First-principles data

Compound & Space group & Theory & Result \\
\hline
KInGa2I4 & P2/m & r2SCAN+rVV10 & average Bader charge of K 0.81 e; average Bader charge of In 0.62 e; average Bader charge of Ga 0.56 e; average Bader charge of I -0.64 e \\
Cs$_3$Li$_2$PuBr$_9$ & P$\bar{3}$m1 & r2SCAN+rVV10 & magnitude of the Pu spin magnetic moment with spin-orbit coupling 3.81 μB \\